- α-cristobalite SiO₂(101) surface with 4.9 single silanol groups/nm², reaction B-O-H* + TiCl4 → B-O-TiCl3* + HCl (next cycle's ligand exchange; following O-H* + BCl3 → O-BCl2* + HCl and then O-BCl2* + H2O → O-BCl(OH)* + HCl and then O-BCl(OH)* + H2O → O-B(OH)2* + HCl; the grafted B is bonded to one O of the surface), calculated in a cell of 1.63 square nanometers: HSE06-D3(BJ)//r2SCAN+rVV10 theoretical HOMO–LUMO gap of the thin slab before reaction (including surface states) 7.70 eV, E_HOMO − E_vac of the slab before the reaction step -8.97 eV, pre-reaction slab LUMO (vs. vacuum) -1.27 eV, theoretical energy gap of the thin slab including surface states at the reaction's saddle point 4.38 eV, theoretical thin-slab Eg including surface states after reaction and desorption of any gaseous byproduct 4.61 eV, highest occupied level of the slab relative to the vacuum level after the reaction and removal of any gaseous product -8.67 eV
- H/Ge(111) at a coverage of one H on every top-layer Ge atom, etch step (*Ge)GeCl3 + Cl2(g) → *GeCl + GeCl4(g) (Cl2 breaking the last Ge-Ge back bond; once the site has reacted with 2 HCl), computational cell spanning 1.25 nm² in the surface plane: HSE06-D3(BJ)//r2SCAN+rVV10 (remark: its k-points omit Γ, so the gap may be too wide) theoretical HOMO–LUMO gap of the thin slab before the step, including surface states 1.43 eV, E_HOMO − E_vac of the slab before reaction -5.59 eV, E_LUMO (slab, before reaction, vs. vacuum) -4.16 eV